oxygen vacancy in amorphous In–Sc–O (In:Sc = 5:1), avg. over sites; DD-PBE0 (remark: a learned potential made the glass; not checked against measurements; leaves out sites that trap nothing; at some sites another trap is over 1 eV lower); charge-state transition level (2+/0) under the CBM: -0.12 eV; energy separation EC − ET for the +2/0 transition, each charge state having made any downhill hop: -0.27 eV; (+2/0) level depth below EC, both charge states fixed at one site: 0.17 eV
SiHI2 on Si-terminated MnP-type RhSi(011) (cell axes b < a < c) pre-covered with 8.8 Cl/nm², A = 1.58 nm²; rev-vdW-DF2 (remark: this method missed its lab check on clean surfaces); ΔE_form with HI, SiH4 and H2 gases as the energy reference: -2.62 eV
a Ga vacancy near the interface of HfO2 on GaN(0001), 3.5 Å into the GaN from interface 1, the Ga face, (0001), of GaN against HfO2, at a site bonded to 4 N; HSE06 (remark: one site in one model; the defect moves or rebonds away from this site; includes a wider rearrangement of the stack; not converged with the cell's size; an unsure charge correction; this method missed its lab check); ε(+4/+3) − E_VBM, GaN: 0.24 eV; CTL (+4/+3) depth below the GaN CBM: 2.97 eV; thermodynamic transition level ε(+4/+3) relative to the valence band maximum of amorphous HfO2: 1.33 eV; depth of the (+4/+3) defect level below the conduction band edge of amorphous HfO2: 4.23 eV
clean Pd(111) surface, Mo atom (bonded to 2 O and 2 Cl, and to Pd of the surface) of intact adsorbed MoO2Cl2, surface concentration Γ = 0.95 nm⁻²; r2SCAN ΔSCF on r2SCAN+rVV10 geometries (remark: its lab check passed, but had no case like this; its calibration, in a metal, may not carry over; at best metastable, as a reacted form is lower; less sure for a transition metal in a compound); Mo 3d5/2 core-level binding energy relative to EF (calibrated against one experimental peak): 229.87 eV
In-Zn-O in the amorphous phase (In:Zn at. ratio 1:2), O atom (bonded to 4 In; 3.46 Å from the defect) at an O vacancy (charge +2; the missing O was bonded to 1 In and 3 Zn; nearest metals Zn at 1.6 Å, Zn at 2.2 Å, Zn at 2.2 Å, In at 3.2 Å and In at 3.3 Å); r²SCAN (remark: such values missed their lab check; a learned potential made the glass; includes a lasting rearrangement of the glass); C_Q (e²qQ/h) of ¹⁷O: -3.55 MHz; ηQ: 0.33
W_5 supported on adsorbate-free hexagonal-phase La2O3(0001), lowest-energy isomer identified, without surface reaction; r2SCAN+rVV10 (remark: this method missed its lab check); island binding energy per atom with respect to well-separated adatoms (> 0 if bound): 2.96 eV; ΔE for detaching one adatom to infinite separation on the surface: 3.87 eV; energy per metal atom referenced to the bulk phase of the metal: 3.21 eV; cluster binding energy per atom with respect to atoms in vacuum (> 0 if bound): 5.14 eV; energy required to break up into separate 3- and 2-atom clusters on the surface: 4.56 eV
ordered Hf0.5Zr0.5O2 (space group Pc, #7), hafnium monovacancy, net magnetization 0 μB (q = 0), 1 μB (q = -1); HSE06 (remark: the same atoms are lower as another defect); charge-state transition level (0/1-) referenced to the VBM: 1.57 eV; charge-state transition level (0/1-) under the CBM: 4.05 eV
aqueous-phase H2O2 oxidation of the Si(OH)3-SiH2F cluster model of Si at its Si-Si bond, 3 more waters included explicitly, 1 mol dm⁻³ etchant, oxidation proceeds stepwise; ωB97M-V/SMD//B3LYP-D4 (remark: this method missed its lab check); ΔG‡(25 °C, largest rise from reactants or any earlier minimum): 65.6 kJ mol⁻¹; log10 of the reaction rate per bond in 1/s from the Eyring equation at 25 °C with 1 M etchant: 1.3; per-bond log_10(k_TST/L mol⁻¹ s⁻¹) at 25 °C in the dilute limit: 1.3
single Zn adatom at a square-microfacet (A-type) step on the Ni(111) surface; r2SCAN+rVV10; ΔE(terrace → step foot): -0.769 eV
gas-phase dissociative electron attachment e⁻ + Ru(CO)2(tBu-dad) → Ru(CO)(tBu-dad)⁻ + CO, tBu-dad: 1,4-di-tert-butyl-1,4-diazabutadiene; PBE0-D3(BJ)//ωB97X-D3(BJ) (remark: not checked against measurements; a ground state's spin is unsure); thermochemical threshold Eth(0 K): 1.18 eV
AlAs:Ge (F-43m, N_Ge = 6.8×10²⁰ cm⁻³, 3.12% of As sites), periodically doped with neutral impurities, r2SCAN cell parameters from before doping, excluding SOC; TASK on r2SCAN geometries (remark: not checked against measurements); Fermi level position below the VBM in a rigid-band model of the undoped host with the same number of holes: 0.145 eV; density of states at EF with the host bands unperturbed and EF shifted to give the same hole concentration: 6.9e+21 per eV per cm³
1L WS2 covered by amorphous HfO2, O vacancy (charge 0; 4.2 Å into the amorphous HfO2 from the interface; nearest its centre are Hf at 2.0 Å, O at 2.1 Å and Hf at 2.1 Å) in a stack; PBEsol on HSE06+D3(BJ) geometries (remark: atoms' shifts narrowly missed their lab check; one small model of the interface); initial-state Hf 4f XPS shift produced by the defect at a single atomic site 2.0 Å from its center: 0.15 eV; initial-state O 1s XPS shift produced by the defect at a single atomic site 2.1 Å from its center: 0.42 eV; initial-state Hf 4f XPS shift produced by the defect at a single atomic site 2.1 Å from its center: -0.18 eV; initial-state Hf 4f XPS shift produced by the defect at a single atomic site 2.3 Å from its center: 0.05 eV; initial-state O 1s XPS shift produced by the defect at a single atomic site 2.4 Å from its center: 0.25 eV; initial-state O 1s XPS shift produced by the defect at a single atomic site 2.9 Å from its center: 0.08 eV
silicon carbide (space group P63mc, #186), oxygen interstitial at the 30-degree C-core basal-plane Shockley partial, 4H polytype, Burgers vector 1/3⟨1-100⟩, line along ⟨11-20⟩, glide plane (0001), core structure: glide set, with its core atoms paired along the line, one defect per 12.3 Å of line; r²SCAN (remark: not checked against measurements); charge transition level ε(+2/+1) at the dislocation core, relative to the bulk VBM: 0.84 eV; charge transition level ε(+1/0) at the dislocation core, relative to the bulk VBM: 0.94 eV; charge transition level ε(0/-2) at the dislocation core, relative to the bulk VBM: 1.58 eV; 0/-2 charge-state transition energy in the bulk crystal, away from the dislocation, referenced to the bulk valence band edge: 2.03 eV
amorphous In-Ga-Zn oxide (In:Ga:Zn = 1:1:4), O atom (bonded to 1 In, 1 Ga and 2 Zn; 3.24 Å from the defect) at an O vacancy holding one H (charge +1; as H on metal; the missing O was bonded to 1 Ga and 2 Zn; nearest metals Ga at 1.8 Å, Zn at 2.1 Å, Zn at 2.8 Å, Zn at 3.2 Å and Zn at 3.3 Å); r²SCAN (remark: not checked against measurements; a learned potential made the glass; without the cell's charged background, about 0.2 eV higher per unit of positive charge; with the core hole its sign may differ); initial-state contribution to the O 1s binding energy shift from the average over O atoms in the defect-free film: 0.38 eV; change in the atom's initial-state O 1s binding energy on introducing the defect: 0.09 eV
the reaction Al(N(CH3)2)3* → Al(N(CH3)2)2* + N(CH3)2* on Al-terminated θ-CuAl2(001) precovered with 6.6 I per nm², 1.83 nm² cell; RPBE//rev-vdW-DF2 (remark: the surface itself rearranges; only an estimate, as no saddle converged; further bonds break past the saddle; the reactant is unbound in this method, so this means little); energy barrier for the surface reaction from the adsorbed initial state: 4.35 eV
niobium diboride (space group P6/mmm, #191), oxygen trapped by the boron vacancy, O adjacent to 1 B; r²SCAN (remark: the real crystal is probably full of vacancies, unlike this ideal one); nearest O–B separation: 1.38 Å; off-center displacement of O from the vacancy at the nearest ideal B site: 0.79 Å
W deposition on an W(110) substrate by thermal ALD with sequential exposures to W(C6H6)2 and then O3, doses: 10 Pa for 2 s then 100 Pa for 10 s, with 5 s purges; a mean-field microkinetic model on RPBE//rev-vdW-DF2 (worse than guessing on published processes) (remark: this model missed its lab check; the growth of metal is probably false, as such processes give oxides; the model has no sink for the precursor's carbon, so any that stays limits growth; saturation is unsure, as dense layers rebuild the surface; no growth of W, with solid W17O47 favoured; that may be false, as this functional puts deposition too far uphill); net W atom uptake per ALD cycle at 300 °C: 0.00 atoms/nm²; net W atom uptake per ALD cycle at 400 °C: 0.013 atoms/nm²
2H-tungsten disulfide, pair made of a carbon-for-sulfur substitution and a carbon-for-sulfur substitution, 2H polytype, at the measured lattice, charge -2, D3h symmetry, local vibrational mode: the 3rd highest of 5, shared by the defect's C and C; r²SCAN; change in harmonic wavenumber when both of the defect's carbon-12 atoms are replaced by carbon-13: -25.3 cm-1
gas-phase fragmentation of precursor ion [InCl3(CO)]⁻ (a loose complex) to product ion [InCl2(CO)]⁻ by neutral loss of Cl; ωB97M-V//ωB97X-D3(BJ) (remark: not checked against measurements); dissociation energy at 0 K: 2.75 eV
hydroxylated tetragonal SrTiO3(001) surface with SrO termination in reconstructed form, carrying OH that bridge two Sr and lattice OH, after 0.8 HF per nm² have adsorbed, removal of one surface atom as H2O(g), cell area 1.21 nm²; rev-vdW-DF2//r2SCAN+rVV10 (remark: not checked against measurements; a rebuilt layer, which a real surface needn't reach; an upper bound); ΔE_rem (minimum over sites found, any ligands supplied by the surface): 0.86 eV
clean Ge(100)-p(2×2) with buckled dimers, band of the Mo-O stretch of O bonded to Mo (one mode per cell) at the reacting site after the step MoO2Cl* → MoO2* + Cl* (earlier: MoO2Cl2 dissociates at its bond to Cl), simulation cell of 1.3 nm²; PBEsol (remark: the product may have lower forms); mean length of the bonds involved in the stretch: 1.693 Å
wurtzite gallium nitride, pair made of an iron-for-gallium substitution and a phosphorus-for-nitrogen substitution, charge 0, spin 5/2, about C3v symmetry, nucleus: Ga with 3 N at 1.93 to 1.94 Å and 1 P at 2.22 Å, 3.69 Å from the atom with the most spin, mean of 3 alike; DD-PBE0 on HSE06 geometries (remark: the isotropic part lacks core polarization); A_iso(⁶⁹Ga): 5.26 MHz; ⁶⁹Ga anisotropic hyperfine parameter b (A∥ = a + 2b): 1.45 MHz
(110)-oriented molybdenum with 1.2 × 10¹⁴ hydrogen atoms/cm² added to its bare surface, recoil ejection of H from the surface, T = 0 K, cell area A = 0.84 nm², E_recoil = 3.258 eV, outward and ⊥ surface, outermost H bound to 3 substrate Mo atoms, single trajectory; r2SCAN molecular dynamics; rise in potential energy 2.21 fs into the simulation: 0.50 eV; rise in potential energy 4.76 fs into the simulation: 1.47 eV; rise in potential energy 7.48 fs into the simulation: 2.25 eV; rise in potential energy 12.16 fs into the simulation: 2.80 eV; rise in potential energy 18.98 fs into the simulation: 3.02 eV
Pt(111) clean surface, reaction MoCl5 → MoCl4* + Cl* (dissociative adsorption), surface supercell of 1.07 nm²; transition-state theory on RPBE//r2SCAN+rVV10 (remark: r2SCAN+rVV10 missed its lab check on barriers; its electronic state is in doubt); base-10 logarithm of the rate constant (s⁻¹) at 100 °C, with the adsorbed state as the initial state: 11.9
amorphous phase of In-Ga-Zn-O with 1:1:2 cation stoichiometry, O atom (bonded to 1 In and 2 Zn; 3.01 Å from the defect) at interstitial H (charge -1; as H on metal; nearest metals Zn at 1.6 Å, Ga at 1.7 Å, Ga at 3.5 Å, In at 3.5 Å and In at 3.6 Å); r²SCAN (remark: such values missed their lab check; a learned potential made the glass; usually not the lowest form at this charge); C_Q (e²qQ/h) of ¹⁷O: 4.24 MHz; ηQ: 0.79
the first transition state in the aqueous cleavage of the Sc-O bond of ScCl2(H2O)-OSc(OH)2(H2O) (a cluster model of Sc2O3) by F⁻, 3 further explicit waters, etchant at 1 mol/L, a path on which the metal first binds the new group; at this point: Sc-F forms; ωB97M-V/SMD//B3LYP-D4; Wiberg bond index of the Sc–O bond to the leaving group: 0.53; intrinsic atomic orbital partial charge on the central scandium atom: 1.16 e; intrinsic atomic orbital (IAO) charge of the departing oxygen: -0.84 e; Wiberg bond index (WBI) for the incipient Sc–F bond: 0.10
6-layer stack of BN in Ab Bc Ab Ca Bc Ca stacking, stacking order: bottom → top, anions: uppercase; optB86b-vdW (remark: not checked against measurements); lattice const. (fixed to the 1L value): 2.510 Å; change in electrostatic potential from the bottom vacuum to the top vacuum: -153.4 mV; vertical electric polarisation P_2D (upwards taken as positive): -1.358 pC/m
low-cristobalite SiO2(101) with 4.9 single silanol groups per square nanometre, reaction O-VO(OiPr)2* + H2O → O-VO(OH)(OiPr)* + iPrOH (co-reactant's ligand exchange; following O-H* + VO(OiPr)3 → O-VO(OiPr)2* + iPrOH; the grafted V is bonded to one O of the surface), surface supercell of 1.63 nm²; rev-vdW-DF2//r2SCAN+rVV10 (remark: r2SCAN+rVV10 missed its lab check on barriers; the reference surface relaxed to a lower form); activation energy from the adsorbed state: 0.70 eV; ETS − E(separated reactants): 0.04 eV; Ea,rev (from adsorbed products): 0.51 eV; overall kinetic barrier for reaction and desorption (largest cumulative climb between any state and a later one): 0.99 eV
amorphous In-Ga-Zn oxide (In:Ga:Zn = 2:1:3), O atom (neighbours Zn at 1.86 Å (which has 4 O), Ga at 2.01 Å (5 O), Zn at 2.02 Å (4 O), Zn at 2.36 Å (4 O); 2.51 Å from the defect) at interstitial H (charge -1; as H on metal; nearest metals Zn at 1.6 Å, Zn at 1.7 Å, Zn at 2.8 Å, Zn at 2.8 Å and Ga at 3.0 Å); r²SCAN (remark: not checked against measurements; a learned potential made the glass; usually not the lowest form at this charge; without the cell's charged background, about 0.2 eV higher per unit of positive charge; with the core hole its sign may differ); initial-state contribution to the O 1s binding energy shift from the average over O atoms in the defect-free film: -0.18 eV; change in the atom's initial-state O 1s binding energy on introducing the defect: -0.64 eV
amorphous phase of In-Ga-Zn-O with 5:1:3 cation stoichiometry, O atom (bonded to 3 Zn; to 1 In and 3 Zn without the defect; 2.00 Å from the defect) at interstitial H (charge -1; as a hydroxyl; nearest metals Zn at 2.4 Å, Zn at 2.5 Å, In at 2.7 Å, In at 3.0 Å and Zn at 3.1 Å); r²SCAN (remark: not checked against measurements; a learned potential made the glass; it may ionize in a larger cell; metals trap two of the electrons, and in HSE06 such forms are almost never as stable as charge +1; without the cell's charged background, about 0.2 eV higher per unit of positive charge; with the core hole its sign may differ); initial-state contribution to the O 1s binding energy shift from the average over O atoms in the defect-free film: -0.45 eV; change in the atom's initial-state O 1s binding energy on introducing the defect: 0.11 eV
the reaction CH3OH* → CH2OH* + H* on Rh(211) precovered with 5.6 Cl per nm², 1.07 nm² cell; harmonic transition-state theory on RPBE//rev-vdW-DF2 (remark: the barrier may be too high, as the path starts above the reactants' lowest state; any barrier to entering the layer is left out); log10 of the reactive uptake coefficient at 300 °C, excluding site blocking by the layer: -11.4
tantalum nitride (space group P-6m2, #187), free-standing (0001) slab, 1.3 nm thick,, thickness 9 atomic layers, two Ta-terminated surfaces, plus an ordered top-side Cl adlayer, areal density 6.7 at./nm²; r²SCAN (remark: not checked against measurements; the adsorbed atoms are so close that they probably repel and overlap; for the clean film: magnetic here, unlike the bulk, perhaps spuriously; for the clean film: not relaxed again in its lowest spin state); adsorption energy per Cl atom relative to ½ Cl2 (negative = bound, no ZPE): -3.48 eV